Computed values

According to PET-OMat-S (machine-learned potential), SrCuZnGa (R3m) has an elastic constant C44 of 12.60 GPa, a Poisson's ratio (Hill average) of 0.284, a longitudinal speed of sound in a polycrystal of 3.629 km/s, a transverse speed of sound in a polycrystal of 1.991 km/s and an elastic Debye temperature of 234.6 K.
According to PET-OMat-S (machine-learned potential), RbSbTe₂ (R3̄m) has an elastic constant C44 of 15.61 GPa, a Poisson's ratio (Hill average) of 0.267, a longitudinal speed of sound in a polycrystal of 2.922 km/s, a transverse speed of sound in a polycrystal of 1.647 km/s and an elastic Debye temperature of 161.7 K.
According to PET-OMat-S (machine-learned potential), CaNiCuSi (P6₃mc) has an elastic constant C44 of 21.79 GPa, a Poisson's ratio (Hill average) of 0.280, a longitudinal speed of sound in a polycrystal of 5.330 km/s, a transverse speed of sound in a polycrystal of 2.948 km/s and an elastic Debye temperature of 377.2 K.
At the PET-MAD-S 1.6 (machine-learned potential) level, TiWV₂Ge₂ (P4mm) (remark: doubtful: the cell is unstable against strain in DFT) shows an elastic constant C44 of 75.79 GPa and a Poisson's ratio (Hill average) of 0.372.